First-principles data

Compound	Symmetry	Functional	Enthalpy of formation [eV atom⁻¹]
rhombohedral Ag<sub>8</sub>In<sub>3</sub>Bi	R3m	PET-MAD-S 1.6 (machine-learned potential)	0.1